DFT results

rock salt GaN with Ca on 25% of the cation sites and Zr on 25% of the cation sites, stress-free, one quasi-random Ga24Ca12Zr12N48 cell | r2SCAN+rVV10 | mean Bader charge of Ga: 1.60 e | mean Bader charge of Zr: 2.36 e | mean Bader charge of Ca: 1.45 e | mean Bader charge of N: -1.75 e
isolated neutral Te–Hf atom pair, lowest-energy electronic state found | scalar-relativistic r2SCAN | highest occupied orbital energy (0.4 Å apart): -3.29 eV | highest occupied orbital energy (0.45 Å apart): -4.13 eV | highest occupied orbital energy (0.5 Å apart): -4.26 eV | highest occupied orbital energy (0.6 Å apart): -5.60 eV | highest occupied orbital energy (0.7 Å apart): -5.53 eV | highest occupied orbital energy (0.8 Å apart): -5.51 eV
amorphous HfO₂ surface bearing 6.7 OH per square nanometre, etch step *Hf + *OH + HCl(g) + H2O(g) → *Hf-Cl + H2O(g) + H2O(g) (HCl turning OH into H2O, with H2O as the proton's relay), cell area 1.19 nm² | ωB97M-V//r2SCAN+rVV10 (remark: not checked against measurements; one patch of a glass that a learned potential made) | co-adsorption energy of both molecules before reaction (negative if bound): -1.00 eV | reaction energy (from the separated reactants to the separated products): -0.59 eV | reaction energy (from the separated reactants to the separated products, at the best site found): -0.71 eV | reaction energy (from the separated reactants to the adsorbed products, before desorption): -1.78 eV | desorption energy of both gaseous products: 1.19 eV
amorphous multicomponent oxide with In, Ga and Zn cations in a mole ratio of 2:1:1, In atom (with a share of the trapped electrons; neighbours O at 2.18, 2.20, 2.22 and 2.23 Å; nearest metal In at 3.09 Å; 2.04 Å from the defect) at an O vacancy (charge 0; the missing O was bonded to 3 In and 1 Zn; nearest metals In at 1.8 Å, In at 2.0 Å, Zn at 2.1 Å, In at 2.6 Å and Ga at 3.3 Å) | DFT-r2SCAN (remark: a learned potential made the glass) | gain of s electrons in the atom's sphere (relative to the same atom without the defect): 0.10